Calculated properties

Within DFT (PBEsol), an ordered alloy with Ni on 1 of 16 W sites in tungsten in Im-3m, No. 229 (W15Ni (Pm-3m), neutral cell) is found to have a mean lattice constant a (of the host's cell) of 3.137 Å. An ordered alloy with Ga on 1 of 16 Ru sites in ruthenium in P6_3/mmc, No. 194 (neutral Ru15Ga supercell, space group P-6m2) was studied in DFT (PBEsol), where its mean lattice constant a (of the host's cell) equals 2.695 Å and its mean lattice constant c (of the host's cell) equals 4.257 Å.